Calculated properties

Pb4Hg4S7Se [Cm] (on the lattice of Pb4Cd4S7Se) was studied in PBEsol, where its average electron effective mass equals 0.77 m₀.